First-principles data

Ga₄InAs₅ in R3m, #160 by MACE-MPA-0 (machine-learned potential) -> volume per atom 24.9 Å3/atom
ZnCd3O4 in Pm-3m by optB88-vdW -> volume per atom 12.6 Å3/atom